First-principles data

compound, symmetry, system, method, remark, result
gas-phase dissociation InMe2(OSiH3)⁺ → InMe2⁺ + SiH3O, -, -, ωB97M-V//ωB97X-D3(BJ), not checked against measurements, D(0 K) 1.30 eV
clean p(2×2)-reconstructed Si(100) surface with asymmetric dimers compared with amorphous SiO2 bearing 4.1 OH groups per nm², -, "initial uptake of methylsilane with no inhibitor, partial pressure of the precursor: 10 Pa", transition-state theory on rev-vdW-DF2//r²SCAN+rVV10 (no better than guessing on published processes), "this method missed its lab check on sticking probabilities; first steps on ideal surfaces, not a film's selectivity; one patch of a glass that a learned potential made; the limits are for a further step that takes 1 s or no time; the slab has a lower form; this approach missed its lab check on selectivity; uptake on bare Si may be too low", "lower bound for the base-10 logarithm of the ratio of uptake rates on clean, unterminated Si versus SiO2 at 600 °C 5.4; upper limit of log10 selectivity (ratio of uptake rates) for bare Si over SiO2 at 600 °C 7.1"
amorphous InGaZnO4 (cooled at 270 K/ps), -, "Ga atom (bonded to 4 O; 3.19 Å from the defect) at an O vacancy (charge 0; the missing O was bonded to 2 In and 1 Zn; nearest metals Zn at 1.7 Å, In at 1.8 Å, In at 2.3 Å, Ga at 3.2 Å and Ga at 3.2 Å)", LAK on r²SCAN geometries, such values missed their lab check; a learned potential made the glass, NQCC C_Q for Ga-71 -14.6 MHz
amorphous In-Zn oxide (In:Zn = 2:1), -, "O atom (neighbours In at 2.08 Å (which has 6 O), In at 2.10 Å (5 O), In at 2.14 Å (5 O); 2.88 Å from the defect) at an O vacancy (charge 0; the missing O was bonded to 3 In; nearest metals In at 1.6 Å, In at 2.0 Å, In at 2.3 Å, In at 3.6 Å and In at 3.6 Å)", LAK ΔSCF on r²SCAN geometries, not checked against measurements; a learned potential made the glass; it may ionize in a larger cell, "EB(O 1s) − ⟨EB(O 1s, defect-free film)⟩ -0.20 eV"
Si-O bond breaking by H3PO4(aq) in SiO2 modeled as a Si(OSiH3)2F-OSiH3 cluster, -, "extra explicit waters: 3, etchant: 1 M, mechanism: associative", LC-ωPBE-D3(BJ)/SMD//B3LYP-D4, "this method missed its lab check; in ωB97M-V/SMD it lies below a neighboring minimum, so is no barrier from that side", "Gibbs free energy change from the isolated reactants to the second transition state (hydrogen transfer) at 25 °C 51.1 kJ mol⁻¹; ΔG(TS3, Si–O cleavage) vs. separated reactants at 25 °C 56.7 kJ mol⁻¹"
clean NiAl(110), -, "surface Ni atom (bonded to 6 Al and 3 Ni, and to O of the adsorbate; 0.2 Å below the adsorbate-free surface's top heavy atom; one of 2 alike) beside intact adsorbed O3, adsorbate coverage of 1.08 per nm²", r²SCAN on r²SCAN+rVV10 geometries, "at best metastable, as a reacted form is lower", net Bader charge of the nickel atom in the ground state -1.32 e; atoms-in-molecules (AIM) charge on Ni with the core vacancy present and its charge counted -0.62 e
chromium–selenium neutral-atom pair in isolation, -, "most stable electronic state found, E = 0 for the dissociated atoms", scalar-relativistic LDA, not checked against measurements, potential energy of interaction with the atoms 1.2 Å apart 41.27 eV; potential energy of interaction with the atoms 1.3 Å apart 24.66 eV; potential energy of interaction with the atoms 1.4 Å apart 14.02 eV; potential energy of interaction with the atoms 1.5 Å apart 7.147 eV; potential energy of interaction with the atoms 1.6 Å apart 2.746 eV; potential energy of interaction with the atoms 1.8 Å apart -1.945 eV
clean InP(110), -, "C atom (in CH3; bonded to 3 H, and to In of the surface) of reacted GaMe3 (split into C2H6Ga (on P) and CH3 (on In)), adsorbate coverage of 0.68 per nm²", HSE06 ΔSCF on r²SCAN+rVV10 geometries, "its lab check passed, but had no case like this; other products may be lower", "C 1s binding energy (referenced to the vacuum level of the adsorbate-free surface, calibrated to one measured line) 287.88 eV"
Mo-doped Cu Σ5 (310)[001] symmetric tilt grain boundary (fcc), -, A = 0.81 nm² per solute, DFT-r2SCAN, only its sign was checked against measurements, "solute-induced change in the work of separation per solute atom in the Rice-Wang model, solute staying where cleavage leaves it (negative = embrittling) 1.15 eV; change in work of separation per area, solute retained at the site exposed by cleavage 0.23 J/m2"
electron-attachment-induced cleavage of vapor-phase SiFBr2I into neutral SiFBrI and the atomic bromine anion, -, -, B2GP-PLYP-D3(BJ)//ωB97X-D3(BJ), not checked against measurements, minimum energy thermochemically required for the reaction at 0 K 0.57 eV
gaseous Zr(NEtMe), -, name: (ethylmethylamido)zirconium, CCSD(T)//ωB97X-D3(BJ), not checked against measurements; a ground state's spin is unsure, vertical ionisation energy (VIE) 5.89 eV; AIE (cation rearranges) 5.78 eV; vertical EA 0.28 eV; EA_ad 0.42 eV
"TiN(111), with a full layer of O in the places of the next N, and H on one O in three", -, "reaction O-H* + Ru(EtCp)(NC4H4) → O-Ru(NC4H4)* + EtCpH (Ru(EtCp)(NC4H4) = (ethylcyclopentadienyl)(pyrrolyl)ruthenium), 0.93 nm² cell, gas at 10 Pa", transition-state theory on r²SCAN+rVV10, this method missed its lab check on sticking probabilities; the path was followed in a higher electronic state; with estimated vibrations, "log10 of the prefactor of the reaction from the adsorbed state in s⁻¹ at 250 °C 13.6; common logarithm of the forward reaction rate coefficient (per second, from the adsorbed state) at 250 °C -10.0"
"reaction SiH2(OH)-SiH2F + H2O (Si-Si cleavage, aqueous, Si cluster model)", -, "in neat water with 3 additional explicit waters, associative route", ωB97M-V/SMD//B3LYP-D4, this method missed its lab check, "reactant complex (RC) electronic energy relative to infinitely separated reactants -38.8 kJ mol⁻¹; E_elec rel. to isolated reactants (TS1, Si-O formation, 2 × H transfer) 29.9 kJ mol⁻¹; electronic energy of the adduct intermediate relative to the separated reactants 25.0 kJ mol⁻¹; electronic energy of the second transition state relative to the separated reactants (Si-Si breaks and 2 H transfers) 45.3 kJ/mol; electronic energy of the exit-channel complex relative to the separated-reactant asymptote -146.5 kJ mol⁻¹"
Al3Ni intermetallic, Pnma, aluminum antisite on the nickel site (Al_{Ni}), LAK + defect scattering theory, not checked against measurements, Tr(Δρ0)/(3c) (c → 0) 13.0 μΩ cm per at.%
amorphous In-Ga-Zn oxide (In:Ga:Zn = 3:1:2), -, "O atom (bonded to 1 In, 1 Ga and 1 Zn; 3.69 Å from the defect) at an O vacancy (charge +2; the missing O was bonded to 1 In, 2 Ga and 1 Zn; nearest metals Zn at 2.0 Å, In at 2.1 Å, Ga at 2.2 Å, Ga at 2.3 Å and In at 3.7 Å)", LAK on r²SCAN geometries, such values missed their lab check; a learned potential made the glass; includes a lasting rearrangement of the glass, ¹⁷O QCC (C_Q) 4.00 MHz
adatom on Co(0001), -, "reaction CoCl2(PMe3)2* → CoCl2(PMe3)2(g) at the added Co atom (originally bonded to 3 Co), simulation cell with a 1.31 nm² cross-section parallel to the surface", rev-vdW-DF2//r²SCAN+rVV10, not checked against measurements; a ligand lies nearer to the terrace than to the adatom; a state may be metastable; another spin state is close in energy, energy cost of releasing the etch product from the surface into the gas phase 3.14 eV
Co/Si-terminated CoSi(100) with adsorbed CH2OH, -, -, optB88-vdW//rev-vdW-DF2, the same calculation in rev-vdW-DF2 missed its lab check, "formation energy relative to CH4(g), H2O(g) and H2(g) 0.90 eV"
reaction Al(Me-amd)(CH3)2* → Al(Me-amd)(CH3)* + CH3* on Ru(10-11), -, "Me-amd: N,N'-dimethylacetamidinate", rev-vdW-DF2, this method puts whole depositions too far uphill, reaction energy with each species adsorbed separately -0.85 eV
an adatom of Ti on free-standing monolayer PdSe2 (pentagonal), -, -, DFT-HSE06, "such sites, shapes and spins missed their lab check", net spin magnetic moment (q = +1) 1 μ_B; nearest-neighbour Ti–Se distance in charge state +1 2.38 Å; Bader charge on Ti (q = +1) 1.56 e; nearest-neighbour Ti–Se distance in charge state 0 2.30 Å; Bader charge on Ti (q = 0) 1.64 e; net spin magnetic moment (q = -1) 1 μ_B
La-substituted wurtzite AlN (33.3% cation-site substitution), -, "(0001) film, biaxial strain ε = +1%, one quasi-random cation arrangement in an Al32La16N48 cell", DFT-PBEsol, not checked against measurements, piezoelectrically stiffened longitudinal sound velocity along the c axis 6.89 km s⁻¹
"S at the Σ3 (112)[1-10] twin (coherent, symmetric tilt) in bcc Mo", -, "substitutional solute on the Mo site, 8.22 atoms nm⁻²", r²SCAN + Landauer transport, this method missed its lab check on pure metals' clean boundaries; the solute changed the boundary's structure; may not be converged, ΔγGB (specific resistance change from the clean GB) 0.564 fΩ m²; areal resistance 1.22 fΩ m²; mean electron reflectance 59.5 %; conductance per area from the Landauer formula 0.4858 ×10¹⁵ S/m²
amorphous In-Ga-Zn-O (In:Ga:Zn = 2:1:2), -, "O atom (bonded to 3 In and 1 Zn; 2.89 Å from the defect) at an O vacancy holding two H (charge 0; as two H on metals; the missing O was bonded to 2 In and 2 Zn; nearest metals In at 2.2 Å, In at 2.2 Å, Zn at 2.6 Å, Zn at 3.1 Å and In at 3.7 Å)", HSE06 on r²SCAN geometries, such values missed their lab check; a learned potential made the glass, ¹⁷O QCC (C_Q) -3.54 MHz
tetragonal (P42/nmc) HfO2 with Ce on 25% of the cation sites, -, "stress-free, one quasi-random Hf24Ce8O64 cell", DFT-PBEsol, "the same calculation in r2SCAN+rVV10 missed its lab check; the tetragonal cell is distorted, and is tetragonal only on average; the cell is held, and may deform if free; linear only in small fields; functionals disagree widely", "mean strain-clamped static permittivity, electronic plus ionic 66.2; smallest principal component of the clamped static dielectric tensor 26.6; middle eigenvalue of the static dielectric tensor at fixed strain 69.1; largest principal static relative permittivity ε^S 103.0"
otherwise passivated Si(001)-(2×1):H surface, -, "reaction F* + H* → HF(g) (recombinative desorption) at the two atoms of one dimer (Si-F and Si-H), calculated in a cell of 2.36 square nanometers", RPBE//r²SCAN+rVV10, r2SCAN+rVV10 missed its lab check on barriers; the saddle may be that of another motion, "energy barrier 2.59 eV; back-reaction barrier from the surface-bound products -0.01 eV; overall barrier height including desorption, max(Ej − Ei) over all states i and later states j 2.72 eV"